Computed values

According to HSE06, Li on Al's site next to S on N's site in wurtzite AlN in P63mc (charge 0, spin 1/2, about Cs symmetry, nucleus: Al with 4 N at 1.87 to 1.90 Å, 1.9 Å from the atom with the most spin, mean of 2 alike) has an e²qQ/h of ²⁷Al of 5.51 MHz, an asymmetry of the EFG tensor of 0.46, a Voronoi spin population of the atom of -0.002 electrons, a net s-electron spin within the atom's projector augmented-wave sphere of -0.003 electrons, a spin-up minus spin-down p occupation in the atom's PAW sphere of -0.005 electrons and an atomic d spin population ρd (PAW sphere) of 0.004 electrons.
According to r2SCAN on HSE06 geometries, a F-on-O substitution adjacent to a Hf-on-Al substitution in corundum (Al2O3) (charge +1, spin 1/2, about C1 symmetry, nucleus: Al with 6 O at 1.84 to 2.00 Å, 3.61 Å from the atom with the most spin) has an e²qQ/h of ²⁷Al of -3.96 MHz and a Voronoi spin population of the atom of 0.004 electrons.